TiO₂ in the rutile structure, (100) film strained 25% of the way to the lattice of MoO2, space group Pnnm, the ideal rutile cell's axes; r2SCAN+rVV10 (remark: this method missed its lab check; r2SCAN+rVV10 missed a lab check of how strain shifts anatase's soft mode; undoped rutile TiO2 comes out much too soft); frequency of the soft mode polarized along a: 123 cm^-1; soft-mode frequency ωs in the b direction: 110 cm^-1; frequency of the soft mode polarized along c: 132 cm^-1; Δε_soft/ε_ion along a: 0.98; fractional soft-mode contribution to ε_ion along b: 0.99; soft-mode dielectric strength normalised to the sum over all polar phonons (E ∥ c): 1
coherent rutile TiO₂/SiO₂ multilayer with periodic (101) stacking, stress-free P21 phase, 1/3 cation-plane repeat, a, b, c directions of ideal rutile; r2SCAN+rVV10 (remark: this method missed its lab check; functionals disagree on how polar it is; the cell is polar, so this may be a frozen ferroelectric's response; undoped rutile TiO2 comes out much too soft); frequency of the soft mode polarized along a: 81 cm^-1; soft-mode frequency ωs in the b direction: 34 cm^-1; frequency of the soft mode polarized along c: 81 cm^-1; Δε_soft/ε_ion along a: 0.80; fractional soft-mode contribution to ε_ion along b: 0.97; soft-mode dielectric strength normalised to the sum over all polar phonons (E ∥ c): 0.36
coherent rutile TiO₂/ZrO₂ multilayer with periodic (001) stacking, 3/3 periodicity in cation planes, stress-free lattice of Amm2 symmetry, a ≤ b taken along the ideal rutile axes; DFT (PBEsol) (remark: the same calculation in r2SCAN+rVV10 missed its lab check; the cell is polar, so this may be a frozen ferroelectric's response; undoped rutile TiO2 comes out much too soft); frequency of the soft mode polarized along a: 31 cm^-1; soft-mode frequency ωs in the b direction: 31 cm^-1; frequency of the soft mode polarized along c: 104 cm^-1; Δε_soft/ε_ion along a: 0.90; fractional soft-mode contribution to ε_ion along b: 0.90; soft-mode dielectric strength normalised to the sum over all polar phonons (E ∥ c): 0.27
perovskite BaZrO3, (110) film at -2% biaxial strain, space group Imma, pseudocubic axes a ≤ b; DFT (LDA) (remark: the same calculation in r2SCAN+rVV10 missed its lab check; r2SCAN+rVV10 missed a lab check of how strain shifts anatase's soft mode); frequency of the soft mode polarized along a: 130 cm^-1; soft-mode frequency ωs in the b direction: 130 cm^-1; frequency of the soft mode polarized along c: 132 cm^-1; Δε_soft/ε_ion along a: 0.31; fractional soft-mode contribution to ε_ion along b: 0.36; soft-mode dielectric strength normalised to the sum over all polar phonons (E ∥ c): 0.38